HSE06 gives the (0 1 0) surface plane of monoclinic In3AlN2As2 [Cm] (5.5 Å slab) a CBM depth below vacuum of 4.13 eV. HSE12 predicts that the (1 1 0) surface plane of cubic Cs2AgRhF6 [Fm-3m] (6.2 Å slab) has a calculated VBM–CBM gap of 3.87 eV.